Calculated properties

- GeSiSe4 (P-42m), orbitals: Ge Se Si: r2SCAN+rVV10 theoretical smallest direct bandgap minus fundamental bandgap of an isolated layer 0.15 eV, ionisation energy of a free-standing layer 5.02 eV, vacuum-level shift from one side of a freestanding layer to the other 0.00 eV, theoretical band gap shift of the free-standing single layer relative to the bulk 0.62 eV, isolated-layer net areal moment density m/A 0 μB per nm²